DFT results

SevenNet-l3i5 (machine-learned potential) predicts that tetragonal BaHf2O6Sr (P4/mmm) has a volume of 14.5 Å3/atom.